| Compound | System | Method | Remark | Isotropic ⁶⁹Ga hyperfine coupling [MHz] | Principal ⁶⁹Ga hyperfine value (smallest in size) [MHz] | Principal ⁶⁹Ga hyperfine value (middle in size) [MHz] | Principal ⁶⁹Ga hyperfine value (largest in size) [MHz] |
|---|---|---|---|---|---|---|---|
| amorphous InGaZnO_x (In/Ga/Zn molar ratio 1/3/6) | Ga atom (neighbours O at 1.80, 1.83 and 1.84 Å; H at 1.74 Å; nearest metal Zn at 2.93 Å; 1.74 Å from the defect) at an O vacancy holding one H (charge 0; as H on metal; the missing O was bonded to 2 Ga and 2 Zn; nearest metals Zn at 2.0 Å, Zn at 2.1 Å, Ga at 2.1 Å, Ga at 2.3 Å and Zn at 3.1 Å) | r²SCAN | not checked against measurements; a learned potential made the glass; this method's Ga and In couplings were 30 to 70% too small in two measured radicals; the isotropic part lacks core polarization; this form is never the stable one in HSE06 | 57.8 | 51.3 | 51.6 | 70.6 |
| amorphous In-Ga mixed oxide with a molar In-to-Ga ratio of 1:2 | Ga atom (neighbours O at 1.86, 1.91, 1.93 and 1.97 Å; nearest metal In at 3.08 Å; 2.0 Å from the defect) at an O vacancy (charge +1; the missing O was bonded to 1 In and 2 Ga; nearest metals Ga at 2.0 Å, In at 2.0 Å, Ga at 2.5 Å, Ga at 3.0 Å and Ga at 3.4 Å) | LAK on r²SCAN geometries | not checked against measurements; a learned potential made the glass; the isotropic part lacks core polarization; this form is never the stable one in HSE06 | 264 | 247 | 249 | 295 |
| amorphous Ga-Zn mixed oxide with a molar Ga-to-Zn ratio of 1:2 | Ga atom (neighbours O at 1.86, 1.88, 1.89, 2.01 and 2.04 Å; nearest metal Ga at 2.84 Å; 4.55 Å from the defect) at an O vacancy (charge +1; the missing O was bonded to 1 Ga and 2 Zn; nearest metals Ga at 1.6 Å, Zn at 1.9 Å, Zn at 2.1 Å, Ga at 2.9 Å and Zn at 3.4 Å) | HSE06 on r²SCAN geometries | not checked against measurements; a learned potential made the glass; this method's Ga and In couplings were 30 to 70% too small in two measured radicals; the isotropic part lacks core polarization; this form is never the stable one in HSE06 | 64.5 | 60.7 | 60.9 | 72.0 |
| a-Ga2O3 | Ga atom (neighbours O at 1.87, 1.88 and 1.90 Å; nearest metal Ga at 2.99 Å; 3.79 Å from the defect) with the most spin in its sphere at an O vacancy holding one H (charge 0; as H on metal; the missing O was bonded to 3 Ga; nearest metals Ga at 2.0 Å, Ga at 2.1 Å, Ga at 2.1 Å, Ga at 3.0 Å and Ga at 3.2 Å) | LAK on r²SCAN geometries | not checked against measurements; a learned potential made the glass; the isotropic part lacks core polarization; this form is never the stable one in HSE06 | 3636 | 3551 | 3552 | 3806 |
| amorphous Ga-Zn mixed oxide with a molar Ga-to-Zn ratio of 2:1 | Ga atom (neighbours O at 1.86, 1.86 and 1.92 Å; nearest metal Zn at 2.69 Å; 3.05 Å from the defect) with the most spin in its sphere at an O vacancy holding one H (charge 0; as H on metal; the missing O was bonded to 3 Ga; nearest metals Ga at 2.2 Å, Ga at 2.3 Å, Ga at 2.4 Å, Ga at 2.7 Å and Zn at 3.0 Å) | r²SCAN | not checked against measurements; a learned potential made the glass; this method's Ga and In couplings were 30 to 70% too small in two measured radicals; the isotropic part lacks core polarization; this form is never the stable one in HSE06 | 2915 | 2845 | 2846 | 3055 |
| amorphous Ga-Zn mixed oxide with a molar Ga-to-Zn ratio of 5:1 | Ga atom (neighbours O at 1.88, 1.93, 2.04 and 2.19 Å; H at 1.71 Å; nearest metal Ga at 2.67 Å; 1.71 Å from the defect) at an O vacancy holding one H (charge 0; as H on metal; the missing O was bonded to 2 Ga and 1 Zn; nearest metals Ga at 1.8 Å, Zn at 2.0 Å, Ga at 2.2 Å, Ga at 2.6 Å and Ga at 2.8 Å) | LAK on r²SCAN geometries | not checked against measurements; a learned potential made the glass; it may ionize in a larger cell; the isotropic part lacks core polarization; this form is never the stable one in HSE06 | 371 | 347 | 348 | 419 |